First-principles data

1. C3 Ta2 Y2 (C2/m): r2SCAN interband ε2 (0.5 eV) 26, interband ε2 (0.75 eV) 18, interband ε2 (1 eV) 15, interband ε2 (1.25 eV) 15, interband ε2 (1.5 eV) 15, interband ε2 (2 eV) 15
2. Bi2 O6 Tl1 Y1 (R3): r2SCAN field gradient Vzz (Tl) 20.1 ×10²¹ V/m², field gradient's asymmetry (Tl) 0.00, field gradient Vzz (Y) 7.53 ×10²¹ V/m², field gradient's asymmetry (Y) 0.00
3. Ga1 Mn5 Ti6 (Immm): r2SCAN states at the Fermi level 0.89 per eV per atom
4. C₄H₁₂CuN₁₀O₂ (P2₁/c): r2SCAN+rVV10 field gradient Vzz (Cu) -15.0 ×10²¹ V/m², field gradient's asymmetry (Cu) 0.25, quadrupole coupling size (Cu) 79.9 MHz, highest NQR line (Cu) 40.4 MHz, field gradient Vzz (O) -13.0 ×10²¹ V/m², field gradient's asymmetry (O) 0.83
5. FrTl4F5 (C2/m): r2SCAN shifted to the HSE06 gap onset of direct absorption at 1 per μm 4.07 eV, computed onset above band gap 0.04 eV, onset of direct absorption at 10 per μm 4.17 eV, direct absorption at 589 nm 0.00 per μm, efficiency of an ideal solar cell 0.5 μm thick by direct absorption 0.0 %
6. Cu4 Ir1 Zr1 (F-43m): r2SCAN interband ε2 (0.5 eV) 48, interband ε2 (0.75 eV) 43, interband ε2 (1 eV) 36, interband ε2 (1.25 eV) 46, interband ε2 (1.5 eV) 21, interband ε2 (2 eV) 18
7. Cu1 Ga1 Sc1 (P-6m2): r2SCAN electrons per atom (filled shells, Sc 3d) 1.8, band centre from the Fermi level (filled shells, Sc 3d) -2.04 eV, electrons per atom (filled shells, Cu 3d) 9.7, band centre from the Fermi level (filled shells, Cu 3d) -3.40 eV, electrons per atom (filled shells, Ga 4s) 1.3, band centre from the Fermi level (filled shells, Ga 4s) -6.72 eV
8. Mn3 O8 Pb2 (C2/m): r2SCAN+U+rVV10 shifted to the HSE06 gap refractive index at 589 nm (at 4° from a) 2.71, refractive index at 589 nm (along b) 2.72, refractive index at 589 nm (nearly perpendicular to the ab plane) 2.81